Calculated properties

Crystal  Space group  Case  Method  Remark  Result
cubic Ir  Fm$\bar{3}$m  Ir-site Sn impurity at the 60° dislocation (b = 1/2⟨110⟩), 1/2⟨110⟩(111) slip system, dislocation line along ⟨110⟩, one defect every 8.1 Å along the dislocation  PBEsol  -  nearest-neighbor distance of Sn in the bulk 2.73 Å; Löwdin charge of Sn in the bulk -0.24 e
an extra Sn atom in amorphous Si3N4  -  charge +4, mean over cells' lowest sites  r2SCAN  this method missed its lab check; a learned potential made the glass; charge or spin leaves the guest in some cells; an electronic state is unsure; the guest binds to a flaw of the glass in some cells  d$_{NN}$ of Sn 2.07 Å
cubic Rh  Fm$\bar{3}$m  Rh-site Sn impurity at the 60° dislocation (b = 1/2⟨110⟩), 1/2⟨110⟩(111) slip system, dislocation line along ⟨110⟩, one defect every 8.0 Å along the dislocation  PBEsol  -  distance between Sn and its closest neighboring atom at the core 2.63 Å; Löwdin charge on Sn at the dislocation core -0.21 e; separation between the most favourable binding site and the centre of the dislocation core 3.0 Å; excess Voronoi cell volume at its preferred segregation site in the solute-free core 7.3 %
cubic C  Fd$\bar{3}$m  C-site Sn at a full 60° dislocation, Burgers vector 1/2⟨110⟩, line along ⟨110⟩, glide plane (111), core structure: glide set, with a 5/7 ring and its core atoms paired along the line, one defect per 10.1 Å of line  r2SCAN  -  distance between tin and its closest atom in the bulk, charge 0 1.88 Å; Löwdin charge of Sn in the bulk, charge state 0 1.38 e; defect-induced volume change upon relaxation in the bulk, charge 0 17.1 Å^3